Simulation summary

[r2SCAN] Sc3Ni4Ge4 (space group Immm): calculated band gap = 0.00 eV
[r²SCAN+U] Cs2 F5 O1 Tl1 V1 (space group I4mm): calculated band gap = 2.36 eV